Calculated properties

Ca1 Co1 N2 Sr1 [No. 12]
functional: r2SCAN meta-GGA
field gradient Vzz (Sr): -8.45 ×10²¹ V/m²
field gradient's asymmetry (Sr): 0.58
quadrupole coupling size (Sr): 62.3 MHz
highest NQR line (Sr): 10.1 MHz
field gradient Vzz (Ca): -4.01 ×10²¹ V/m²
field gradient's asymmetry (Ca): 0.41